DFT results

At the DFT-r2SCAN level, an O vacancy near the interface of SiO2 on Si0.5Ge0.5(001) strained to Si (5.7 Å into the amorphous SiO2 from interface 1, total charge 0, reaction: Si-Si + a free H atom → Si• + H-Si, or a bridge of H) (remark: one path at one site in one model; not checked against measurements) shows an energy of the transition state relative to the neutral site alone and a free H atom of -0.09 eV and an energy of the final state relative to the neutral site alone and a free H atom of -1.79 eV.